compound & space group & method & remark & result \\
\hline
CaCo2SiSb & I4mm & r2SCAN & - & a-axis lattice constant 3.975 Å; length of lattice vector c 10.77 Å; calculated density 6.006 g/cm^3; average nearest-neighbor distance ⟨d_NN⟩ 2.461 Å \\
tetragonal In8NP7 & #115 & r2SCAN & without LO-TO splitting & top zone-centre optical mode 452 cm⁻¹ \\